First-principles data

compound; space group; functional; remark; formation energy [eV per atom]
Au5Cu; P4/mmm, no. 123; HSE06; doubtful: it includes the strain energy of another functional's geometry; -0.03
In4TeN3; Pm-3m, no. 221; LDA; doubtful: it includes the strain energy of another functional's geometry; 0.70
SrRhIrGe2; I-4m2; HSE06; -; -0.85
Nb3C2; C2/m; PET-MAD-S 1.6 (machine-learned potential); -; -0.69
Ca4Ag3AuSb4; Imm2, no. 44; r²SCAN+SOC; -; -0.82
Ti3Mg2; R-3m, no. 166; r2SCAN; -; 0.21
ScPt6In; P4/mmm; LDA; -; -0.75
ScPdSi; P-62m, no. 189; PBEsol; -; -1.04
Cu6BSn2; Fm-3m; r²SCAN+rVV10; -; 0.21
Fr2TlScCl6; Fm-3m; PBEsol; -; -1.91
ordered LiMg0.5Cd0.5; Fm-3m, no. 225; LDA; -; -0.21
ZnGeSe3; R-3; r²SCAN+rVV10; doubtful: it includes the strain energy of another functional's geometry; -0.32
CdAl2Te2Se2; C2, no. 5; r²SCAN-L; doubtful: it includes the strain energy of another functional's geometry; -0.74
Hg3SeTe2; Pmm2, no. 25; r2SCAN; -; -0.21
CaSn3Se4; Cmmm, no. 65; PBEsol; -; -0.82
Hf3RuCd2; P4/mmm; r²SCAN+D3(BJ); -; -0.25